hcp Pb / LDA (VWN) / DOS near E$_F$ (about ±0.2 eV) 0.548 states/eV per atom
(001)-oriented rock salt CTa surface, film thickness 6.7 Å / GGA-PBEsol / DOS near E$_F$ (about ±0.2 eV) 0.352 states/eV per atom
Al$_2$CoNi$_2$Ti in Amm2, No. 38 / r²SCAN / DOS near E$_F$ (about ±0.2 eV) 0.595 states/eV per atom
(10-10)-oriented AuPt surface in R-3m, No. 166, film thickness 5.7 Å / r²SCAN / DOS near E$_F$ (about ±0.2 eV) 0.964 states/eV per atom
(11-20)-oriented rhombohedral CuLaO$_3$ surface, film thickness 8.2 Å / r²SCAN / DOS near E$_F$ (about ±0.2 eV) 0.353 states/eV per atom
(10-10)-oriented CoZn surface in P6/mmm, No. 191, film thickness 15.5 Å / revPBE / DOS near E$_F$ (about ±0.2 eV) 0.778 states/eV per atom / spin polarisation near the Fermi level -60.26 % / maximum atom-resolved spin moment 1.490 μ_B
(11-20)-oriented CMoW surface in P3m1, No. 156, film thickness 4.6 Å / GGA-PBEsol / DOS near E$_F$ (about ±0.2 eV) 0.932 states/eV per atom
Cr$_2$MoN$_2$Nb in P4mm, No. 99 / GGA-PBEsol / DOS near E$_F$ (about ±0.2 eV) 0.438 states/eV per atom
MoReSe$_4$ in Cm, No. 8, two-dimensional crystal, number of layers: 3 / PBE+D3(BJ) / DOS near E$_F$ (about ±0.2 eV) 0.413 states/eV per atom
HfTi2N3 in P-3m1, (10-10) surface, 5.4 Å film / GGA-PBE / DOS near E$_F$ (about ±0.2 eV) 0.537 states/eV per atom
(110)-oriented cubic CNb surface, film thickness 7.9 Å / GGA-PBEsol / DOS near E$_F$ (about ±0.2 eV) 0.529 states/eV per atom
MoReS$_2$Se$_2$ in P2$_1$/m, No. 11, two-dimensional crystal, 1 layer thick / PBE+D3(BJ) / DOS near E$_F$ (about ±0.2 eV) 0.476 states/eV per atom
Fe$_3$Ga, (111)-cut slab, roughly 8 angstroms thick / LDA / DOS near E$_F$ (about ±0.2 eV) 0.971 states/eV per atom / spin polarisation near the Fermi level -46.95 % / maximum atom-resolved spin moment 2.505 μ_B
(010)-oriented AuGa surface in Pnma, No. 62, film thickness 5.6 Å / GGA-PBEsol (remark: doubtful) / DOS near E$_F$ (about ±0.2 eV) 0.325 states/eV per atom
(110)-oriented D03 AlFe$_3$ surface, film thickness 6.0 Å / LDA / DOS near E$_F$ (about ±0.2 eV) 1.045 states/eV per atom / spin polarisation near the Fermi level -45.31 % / maximum atom-resolved spin moment 2.390 μ_B
(001)-oriented Co$_2$PtSi$_6$ surface in Immm, No. 71, film thickness 11.5 Å / vdW-DF-cx / DOS near E$_F$ (about ±0.2 eV) 0.458 states/eV per atom